Simulation summary

- glassy TeO2, reaction Te-O + HF → Te-F + H-O of one molecule with one Te-O bond, at one 1.84 Å bond picked for a low transition state and for a low product, with the attacked Te bonded to 3 O, and the leaving O to 1 Te, in the product: r2SCAN+rVV10 (remark: a learned potential made the glass; the molecule splits at another bond first; the attacked bond doesn't fully break) Bader charge on Te at the site of attack 2.47 e, Bader charge of the leaving oxygen -1.22 e, Bader charge on the F atom of the molecule -0.74 e, Bader charge on the transferred H atom 0.60 e